Formula & Symmetry & System & Method & Result \\
\hline
orthorhombic Ge$_9$Si$_5$ & Imm2, orthorhombic & Al substituting for Ge (site 1 of 9), substitution level 1/18 & PBEsol & a 3.949 Å; b-axis lattice constant 3.948 Å; c-axis length 39.44 Å; average distance from the impurity site to the 4 nearest atoms 2.454 Å; atomic volume change ΔΩ/Ω$_0$ 0.463 % \\
hexagonal Mg$_3$La & P6$_3$/mmc, hexagonal & - & r2SCAN & a 6.957 Å; c-axis length 5.245 Å; density ρ 3.200 g cm⁻³; average distance from each atom to its closest neighbor 3.274 Å; minimum atomic pair distance r$_{min}$ 3.243 Å \\
ilmenite LiNbO$_3$ & - & Si substituting for O, substitution level 1/24 & HSE06 & a 5.330 Å; c-axis length 15.30 Å; average distance from the impurity site to the 4 nearest atoms 2.414 Å; atomic volume change ΔΩ/Ω$_0$ 6.974 % \\
monoclinic Sr$_7$In$_3$O$_2$ & P2/m, monoclinic & Fe substituting for In (next to 2 In and 10 Sr), substitution level 1/6 & r2SCAN & a 5.168 Å; b-axis lattice constant 5.194 Å; c-axis length 13.11 Å; average distance from the impurity site to the 12 nearest atoms 3.683 Å; atomic volume change ΔΩ/Ω$_0$ 0.421 % \\